First-principles data

formula & symmetry & theory & remark & E$_f$ [eV/atom] \\
\hline
ScPt$_2$Si$_2$ & I4/mmm & vdW-DF-C09 & - & -0.91 \\
LaNiBN & P4/nmm & HSE & doubtful: it includes the strain energy of another functional's geometry & -0.99 \\